First-principles data

compound & symmetry & system & theory & remark & surface formation energy [J m-2] \\
\hline
Ti4N5 & I4/m, #87 & (100) slab & GGA-PBEsol & - & 1.54 \\
BeSrGeO4 & Cc, #9 & (11-2) slab & r²SCAN & may be polar & 1.20 \\
AsTe5 & Cmmm & (150) surface & r2SCAN+rVV10 & - & 0.30 \\
IrGe2 & P2/m, #10 & (001) slab & r²SCAN & - & 1.06 \\
Ca2TiO4 & Pbam & (011) surface & r²SCAN & - & 1.07 \\
AlOs2Re2V3 & I4/mmm, #139 & (001) slab & r²SCAN & - & 3.21 \\
ThO4C & Pmma, #51 & (100) slab & r2SCAN+rVV10 & - & 0.60 \\
Hf6Ra2N9 & P-31m, #162 & (0001) slab & r²SCAN & - & 0.11 \\